DFT results

amorphous Si3N4 with 4.3 NH2 and 4.3 NH per nm², reaction N-H* + Ru(PhEt)(Et-chd) → N-Ru(Et-chd)(PhEt·H)* (Ru(PhEt)(Et-chd) = (1-ethyl-1,4-cyclohexadiene)(ethylbenzene)ruthenium) at a full inhibitor layer of acetic acid (bound by AcOH + NH2* → C2H3O2* + NH3; 4.3 per nm²), less one molecule per cell,, 1.16 nm² cell; HSE06-D3(BJ)//r2SCAN+rVV10 (remark: not checked against measurements; a spectator ligand has slipped on or left its metal; an unconfirmed saddle; crowded by its periodic images; its edge-sharing tetrahedra may be unusually reactive; one patch of a glass that a learned potential made; the slab has a lower form); energy barrier with respect to the adsorbed state 2.83 eV
isolated slab with 8 metal-atom layers built from bulk antipolar Pbca HfO<sub>2</sub> in the (001) orientation, indexed with a = 10.0 Å, b = 5.2 Å, c = 5.0 Å, no adsorbates; one-shot HSE06 on r2SCAN+rVV10 orbitals and geometries (remark: this method missed its lab check; the k-mesh can miss a band edge); bulk-referenced ionization potential (average of the two surfaces) 8.64 eV
FeF(CO)<sub>2</sub> + CO dissociation channel of the isolated FeF(CO)<sub>3</sub> molecule; B2GP-PLYP-D3(BJ)//ωB97X-D3(BJ) (remark: not checked against measurements; a ground state's spin is unsure; spin-contaminated); bond dissociation energy (BDE) at 0 K 1.06 eV
dissociative attachment of a free electron to CoOBr (gas phase, products CoBr⁻ and O); CCSD(T)//ωB97X-D3(BJ) (remark: not checked against measurements; a ground state's spin is unsure); thermochemical threshold E<sub>th</sub>(0 K) 2.92 eV